Simulation summary

γ-lithium aluminate, (001) surface, film thickness 4.7 Å by PBEsol+D3 => ionization potential 6.16 eV